First-principles data

## reaction Mo(PhEt)2* → Mo(cyclo[C(CHCH3)CHCHCHCHCH])(PhEt)* + H* on Mo(321) precovered with 7.8 O per nm², 1.67 nm² cell, PhEt: ethylbenzene
RPBE//rev-vdW-DF2 results
remark: it binds differently on the clean surface
energy of the transition state less that on the clean surface, both relative to the gas: 3.61 eV